First-principles data

monoclinic Zn$_{3}$CdSSe$_{2}$Te (Pm) by hybrid DFT (HSE06) → calculated E$_{g}$ 1.54 eV
orthorhombic Nb$_{2}$TiVO$_{8}$ (1 0 0) surface (Imm2), 10.0 Å thick film by DFT (PBEsol) (remark: doubtful: a label or description may not fit the structure that was computed) → specific surface energy 0.69 J/m2
monoclinic W$_{3}$Mo$_{2}$S$_{5}$Se$_{5}$ (Cm) by r²SCAN+D3(BJ)-ATM (remark: doubtful) → conduction-band effective mass 0.65 mₑ
MgCdS2 (Cm), (010) surface, 8.1 Å film by hybrid DFT (HSE06) → calculated minimum vertical band gap 3.500 eV